First-principles data

Crystal & Symmetry & Theory & Result \\
\hline
Ba$_2$F$_{11}$V$_2$Y & P3$_2$ & r²SCAN+U & m$_e$* (∥ ab) 0.72 m0; c-axis electron effective mass 0.75 m0 \\
K$_3$La$_2$Se$_6$Y & C2/m & r²SCAN+rVV10 & electron mass parallel to the b-axis 0.59 m0; effective electron mass at 5° to the a direction 0.60 m0; m$_e$* at 5° from the ab-plane normal 0.71 m0 \\
CsZr$_2$(PO$_4$)$_3$ (cesium zirconium phosphate) & R-3c & r2SCAN meta-GGA & m$_e$* (∥ ab) 5.0 m0; c-axis electron effective mass 5.6 m0 \\
BaCoF4 & I4/mcm & r²SCAN+U & m$_e$* (∥ ab) 5.8 m0; c-axis electron effective mass 4.2 m0 \\